| Compound | Space group | Case | Functional | Remark | Result |
|---|---|---|---|---|---|
| MnNiSi2Sr | C2 | - | PET-OMat-S (machine-learned potential) | - | G_Hill 45.22 GPa; Hill-averaged Young's modulus 106.7 GPa; ν_VRH 0.180; polycrystalline P-wave velocity 4.800 km/s; S-wave velocity of the polycrystalline material 2.999 km/s; Debye temperature derived from elastic moduli 382.5 K |
| CsRb3Cu2Sn2 | Pm | - | PET-OMAD-S (machine-learned potential) | - | G_Hill 6.16 GPa; Hill-averaged Young's modulus 15.95 GPa; ν_VRH 0.295; polycrystalline P-wave velocity 2.279 km/s; S-wave velocity of the polycrystalline material 1.229 km/s; Debye temperature derived from elastic moduli 121.1 K |
| ordered Sn0.625Si0.375 | P-4m2 | - | GFN1-xTB (tight binding) | - | G_Hill 20.37 GPa; Hill-averaged Young's modulus 55.23 GPa; second-order elastic constant C11 91.15 GPa; second-order elastic constant C12 47.71 GPa; second-order elastic constant C13 54.06 GPa; second-order elastic constant C33 81.01 GPa |
| Co10CuPd | Cm | - | EAM (force field) | - | G_Hill 59.80 GPa; Hill-averaged Young's modulus 161.4 GPa; ν_VRH 0.349; polycrystalline P-wave velocity 5.323 km/s; S-wave velocity of the polycrystalline material 2.562 km/s; Debye temperature derived from elastic moduli 379.5 K |
| PbTe2 | Pa-3 | - | PET-OMat-S (machine-learned potential) | - | G_Hill 6.02 GPa; Hill-averaged Young's modulus 16.90 GPa; second-order elastic constant C11 40.18 GPa; second-order elastic constant C12 24.04 GPa; second-order elastic constant C44 4.94 GPa; ν_VRH 0.404 |
| ordered Ba0.5Sr0.5Pb2O3 | Amm2 | - | SevenNet-l3i5 (machine-learned potential) | - | G_Hill 11.92 GPa; Hill-averaged Young's modulus 32.06 GPa; ν_VRH 0.345; polycrystalline P-wave velocity 2.664 km/s; S-wave velocity of the polycrystalline material 1.295 km/s; Debye temperature derived from elastic moduli 153.7 K |
| FeHfIr6 | Fm-3m | - | SevenNet-0 (machine-learned potential) | not the ground state | G_Hill 77.82 GPa; Hill-averaged Young's modulus 215.3 GPa; second-order elastic constant C11 376.8 GPa; second-order elastic constant C12 271.9 GPa; second-order elastic constant C44 101.4 GPa; ν_VRH 0.383 |
| ordered Cs0.5Rb1.5PF5 | Pmm2 | - | PET-MAD-S 1.6 (machine-learned potential) | - | G_Hill 10.40 GPa; Hill-averaged Young's modulus 27.01 GPa; ν_VRH 0.298; polycrystalline P-wave velocity 3.237 km/s; S-wave velocity of the polycrystalline material 1.736 km/s; Debye temperature derived from elastic moduli 215.2 K |
| PbPt7 | Fm-3m | - | PET-OMAD-S (machine-learned potential) | - | G_Hill 43.81 GPa; Hill-averaged Young's modulus 123.0 GPa; second-order elastic constant C11 248.2 GPa; second-order elastic constant C12 195.6 GPa; second-order elastic constant C44 61.70 GPa; ν_VRH 0.404 |
| CrCu5As | P4/mmm | - | PET-OMat-S (machine-learned potential) | not the ground state; doubtful: it relaxed to a cell whose proportions differ from the given one's by over 8% | G_Hill 24.86 GPa; Hill-averaged Young's modulus 69.15 GPa; second-order elastic constant C11 126.0 GPa; second-order elastic constant C12 86.15 GPa; second-order elastic constant C13 100.5 GPa; second-order elastic constant C33 125.0 GPa |
| GeSi5Ti3 | C2 | - | PET-MAD-S 1.6 (machine-learned potential) | - | G_Hill 105.2 GPa; Hill-averaged Young's modulus 248.3 GPa; ν_VRH 0.180; polycrystalline P-wave velocity 7.619 km/s; S-wave velocity of the polycrystalline material 4.759 km/s; Debye temperature derived from elastic moduli 645.1 K |
| Al5CoCuPt | P4mm | - | PET-OMat-S (machine-learned potential) | - | G_Hill 31.98 GPa; Hill-averaged Young's modulus 88.06 GPa; second-order elastic constant C11 141.9 GPa; second-order elastic constant C12 106.2 GPa; second-order elastic constant C13 102.7 GPa; second-order elastic constant C33 168.3 GPa |
| Mo5TaTi2 | P4/mmm | - | MACE-MPA-0 (machine-learned potential) | - | G_Hill 61.14 GPa; Hill-averaged Young's modulus 167.3 GPa; highest Γ-point phonon frequency of the simulation cell 253.0 cm^-1; energy difference ΔE with respect to the I4/mmm ordered configuration -0.711 meV per atom; ν_VRH 0.368; polycrystalline P-wave velocity 5.484 km/s |
| N4ScTi3 | P6_3/mmc | in the YTi3N4 lattice | MACE-MPA-0 (machine-learned potential) | - | G_Hill 128.5 GPa; Hill-averaged Young's modulus 310.9 GPa; second-order elastic constant C11 365.1 GPa; second-order elastic constant C12 90.84 GPa; second-order elastic constant C13 79.93 GPa; second-order elastic constant C33 378.7 GPa |
| NbRu3TiW | P4mm | - | PET-MAD-S 1.6 (machine-learned potential) | - | G_Hill 53.27 GPa; Hill-averaged Young's modulus 146.7 GPa; second-order elastic constant C11 317.7 GPa; second-order elastic constant C12 102.5 GPa; second-order elastic constant C13 163.5 GPa; second-order elastic constant C33 290.8 GPa |
| Kr (krypton) | P6_3/mmc | - | PET-OMat-S+D3(BJ) (machine-learned potential) | - | G_Hill 1.01 GPa; Hill-averaged Young's modulus 2.80 GPa; E − E_fcc 0.35 meV per atom; ν_VRH 0.383 |
| Ca5Cd4Pd | P4/mmm | - | PET-OMAD-S (machine-learned potential) | - | G_Hill 19.69 GPa; Hill-averaged Young's modulus 50.73 GPa; second-order elastic constant C11 58.39 GPa; second-order elastic constant C12 30.86 GPa; second-order elastic constant C13 31.99 GPa; second-order elastic constant C33 53.05 GPa |
| CsMnFeCl6 | P312 | - | MACE-MPA-0 (machine-learned potential) | not the ground state | G_Hill 6.82 GPa; Hill-averaged Young's modulus 18.07 GPa; second-order elastic constant C11 32.12 GPa; second-order elastic constant C12 13.95 GPa; second-order elastic constant C13 8.51 GPa; second-order elastic constant C33 28.95 GPa |
| Hg2Se4Si | I-42m | in the Hg2SiS4 lattice | SG4 | - | G_Hill 11.82 GPa; Hill-averaged Young's modulus 32.95 GPa; second-order elastic constant C11 72.65 GPa; second-order elastic constant C12 33.78 GPa; second-order elastic constant C13 48.69 GPa |
| Cs2PdH6 | Fm-3m | on the lattice of Rb2PdH6 | PET-MAD-S 1.6 (machine-learned potential) | - | G_Hill 2.49 GPa; Hill-averaged Young's modulus 7.27 GPa; second-order elastic constant C11 33.27 GPa; second-order elastic constant C12 25.59 GPa; second-order elastic constant C44 1.86 GPa; ν_VRH 0.457 |
| Ti8LiPdZn2 | I4/mmm | - | PET-OMAD-S (machine-learned potential) | - | G_Hill 35.39 GPa; Hill-averaged Young's modulus 95.64 GPa; second-order elastic constant C11 138.8 GPa; second-order elastic constant C12 79.90 GPa; second-order elastic constant C13 101.8 GPa; second-order elastic constant C33 119.2 GPa |
| Mg3BN3 (magnesium boronitride) | P4/mmm | - | DFT (PBEsol) | - | G_Hill 51.62 GPa; Hill-averaged Young's modulus 135.6 GPa; second-order elastic constant C11 281.9 GPa; second-order elastic constant C12 23.31 GPa; second-order elastic constant C13 51.73 GPa |
| F7PPb | P-1 | - | rVV10 | - | G_Hill 15.92 GPa; Hill-averaged Young's modulus 41.80 GPa; ν_VRH 0.313 |
| PbGe2S3 | P21/m | - | PET-OMat-S (machine-learned potential) | doubtful: it relaxed to a cell whose proportions differ from the given one's by over 8% | G_Hill 4.72 GPa; Hill-averaged Young's modulus 12.40 GPa; ν_VRH 0.315; polycrystalline P-wave velocity 1.886 km/s; S-wave velocity of the polycrystalline material 0.980 km/s; Debye temperature derived from elastic moduli 111.3 K |